Calculated properties

At the r2SCAN level, GaTaO4 (space group P1) shows an E<sub>f</sub> of -2.64 eV atom⁻¹. At the BEEF-vdW level, Sr2MgBN3 (space group P4/mmm) shows an E<sub>f</sub> of -0.80 eV atom⁻¹. According to HSE06, Sn<sub>2</sub>AgNi (space group P2<sub>1</sub>/m, No. 11) has an E<sub>f</sub> of -0.01 eV atom⁻¹. According to SCAN, AlGaNAs (space group Pmm2) (remark: doubtful: it includes the strain energy of another functional's geometry) has an E<sub>f</sub> of -0.45 eV atom⁻¹. At the PBEsol level, Pb6Cd2TeSSe6 (space group I4mm) shows an E<sub>f</sub> of -0.45 eV atom⁻¹. According to LDA, Y<sub>4</sub>AsSb<sub>2</sub>Se (space group P2/m, No. 10) has an E<sub>f</sub> of -1.55 eV atom⁻¹. At the LDA level, Ni3Te4 (space group C2/m) (remark: doubtful: it includes the strain energy of another functional's geometry) shows an E<sub>f</sub> of -0.24 eV atom⁻¹. According to SCAN, Al<sub>9</sub>Cu<sub>4</sub>Ni<sub>2</sub> (space group P-3m1, No. 164) (remark: doubtful: it includes the strain energy of another functional's geometry) has an E<sub>f</sub> of -0.44 eV atom⁻¹. At the r2SCAN level, copper cadmium germanium sulfide (Cu<sub>2</sub>CdGeS<sub>4</sub>) (space group P1, No. 1) shows an E<sub>f</sub> of -0.51 eV atom⁻¹. According to MACE-MPA-0 (machine-learned potential), Ga<sub>2</sub>Ba<sub>2</sub>O<sub>5</sub> (space group Imma, No. 74) has an E<sub>f</sub> of -2.35 eV atom⁻¹. At the PBEsol level, Y3Rh2NiIn3 (space group P-62m) shows an E<sub>f</sub> of -0.71 eV atom⁻¹. According to vdW-DF-cx, AlIn<sub>4</sub>PSb<sub>4</sub> (space group R3m, No. 160) has an E<sub>f</sub> of -0.06 eV atom⁻¹. According to optB88-vdW, CaTeF<sub>6</sub> (space group C2/m, No. 12) (remark: doubtful: it includes the strain energy of another functional's geometry) has an E<sub>f</sub> of -2.80 eV atom⁻¹. According to PET-OMAD-S (machine-learned potential), Al2B5N4P3 (space group Imm2) has an E<sub>f</sub> of -0.43 eV atom⁻¹. At the r2SCAN+rVV10 level, InAl5SbAs5 (space group Pmm2) (remark: doubtful: it includes the strain energy of another functional's geometry) shows an E<sub>f</sub> of -0.49 eV atom⁻¹. At the HSE06 level, AlHg<sub>2</sub>NaS<sub>4</sub> (space group I-42m, No. 121) shows an E<sub>f</sub> of -0.77 eV atom⁻¹. At the PBEsol level, NaTi2Cl6 (space group P-31m) (remark: doubtful: it relaxed to a cell whose proportions differ from the given one's by over 8%) shows an E<sub>f</sub> of -1.69 eV atom⁻¹. At the PBEsol level, VTiHf<sub>2</sub>O<sub>8</sub> (space group Pmmm, No. 47) shows an E<sub>f</sub> of -3.15 eV atom⁻¹. According to r2SCAN, CoLa<sub>3</sub>O (space group Pm-3m, No. 221) has an E<sub>f</sub> of -1.06 eV atom⁻¹. According to BEEF-vdW, PdRhLa<sub>2</sub>B<sub>2</sub>N<sub>2</sub> (space group C2, No. 5) (remark: doubtful: it includes the strain energy of another functional's geometry) has an E<sub>f</sub> of -1.06 eV atom⁻¹. According to HSE06, CsRbK4Br6 (space group C2/m) has an E<sub>f</sub> of -1.93 eV atom⁻¹. At the N12 level, Mo<sub>3</sub>Nb<sub>2</sub>Ta (space group I4/mmm, No. 139) (I4/mmm-type order, 56% pairs of dissimilar atoms) (remark: doubtful: it includes the strain energy of another functional's geometry) shows an E<sub>f</sub> of -0.14 eV atom⁻¹. According to WC, MnSO4 (space group C2/c) (remark: not the ground state; doubtful: it includes the strain energy of another functional's geometry) has an E<sub>f</sub> of -1.34 eV atom⁻¹. As measured, MnSO4 (Cmcm) has a formation enthalpy of -1064 kJ/mol (298 K). At the r2SCAN+rVV10 level, GaIn<sub>7</sub>Se<sub>5</sub>S<sub>3</sub> (space group P3m1, No. 156) (remark: doubtful: it includes the strain energy of another functional's geometry) shows an E<sub>f</sub> of -0.66 eV atom⁻¹.